Crystal & Space group & Case & Method & Remark & Result \\
\hline
osmium monosilicide & Pm$\bar{3}$m & unsupported (111) film with a thickness of 1.78 nm, made, 21 atomic layers, both faces Si-terminated, 300 K, current along [10-1] & PBEsol + non-self-consistent spin-orbit coupling on rescaled r2SCAN geometries & not checked against measurements & ballistic conductance per width 9.12 G₀/nm; ballistic conductance per cross-sectional area 0.397 ×10¹⁵ S/m²; ratio to the bulk's ballistic conductance per area 1.16; ratio to the bulk's conductivity (at the same constant relaxation time) 0.693 \\
HfSi2 & Cmcm & free-standing 0.73 nm thick (001) film, 4 atomic layers, 300 K, current along [100] & PBEsol + non-self-consistent spin-orbit coupling on rescaled r2SCAN geometries & not checked against measurements & ballistic conductance per width (Fermi level shifted by -0.2 eV) 4.68 G₀/nm; ballistic conductance per width (Fermi level shifted by -0.1 eV) 3.91 G₀/nm; ballistic conductance per width (Fermi level shifted by +0.1 eV) 3.72 G₀/nm; ballistic conductance per width (Fermi level shifted by +0.2 eV) 3.78 G₀/nm \\
ZrSi2 & Cmcm & free-standing 1.1 nm thick (001) film, 6 atomic layers, 300 K, current along [1-10] & PBEsol + non-self-consistent spin-orbit coupling on rescaled r2SCAN geometries & not checked against measurements & ballistic conductance per width (Fermi level shifted by -0.2 eV) 5.17 G₀/nm; ballistic conductance per width (Fermi level shifted by -0.1 eV) 4.45 G₀/nm; ballistic conductance per width (Fermi level shifted by +0.1 eV) 3.92 G₀/nm; ballistic conductance per width (Fermi level shifted by +0.2 eV) 3.42 G₀/nm \\
hafnium nitride & Fm$\bar{3}$m & unsupported (100) film with a thickness of 0.45 nm, made, 2 atomic layers, 300 K, current along [001] & PBEsol + non-self-consistent spin-orbit coupling on rescaled r2SCAN geometries & not checked against measurements & ballistic conductance per width (Fermi level shifted by -0.2 eV) 6.74 G₀/nm; ballistic conductance per width (Fermi level shifted by -0.1 eV) 7.18 G₀/nm; ballistic conductance per width (Fermi level shifted by +0.1 eV) 7.09 G₀/nm; ballistic conductance per width (Fermi level shifted by +0.2 eV) 6.89 G₀/nm \\
Ru$_{2}$Al$_{3}$ & I4/mmm & unsupported (101) film with a thickness of 1.26 nm, made, 21 atomic layers, both faces Al-terminated and cut 0.58 Å above the next Al layer, 300 K, current along [1-1-1] & DFT-r2SCAN & not checked against measurements & ballistic conductance per width 5.15 G₀/nm; ballistic conductance per cross-sectional area 0.316 ×10¹⁵ S/m²; ratio to the bulk's ballistic conductance per area 0.966; ratio to the bulk's conductivity (at the same constant relaxation time) 0.750 \\
titanium disilicide & Fddd & unsupported (010) film with a thickness of 0.62 nm, made, with a the shortest axis and c the longest, 9 atomic layers, both faces Si-terminated and cut 0.72 Å above the next Ti layer, with 4.9 N atoms/nm² adsorbed in an ordered layer on the top face, 300 K, current along [10-1] & PBEsol on rescaled r2SCAN geometries & not checked against measurements; partly reconstructed from the ideal cut & ballistic conductance per width 2.83 G₀/nm; ballistic conductance per cross-sectional area 0.356 ×10¹⁵ S/m²; ratio to the bulk's ballistic conductance per area 0.608; ratio to the bulk's conductivity (at the same constant relaxation time) 0.224; ratio to the clean film's ballistic conductance (along the same crystal direction) 0.778 \\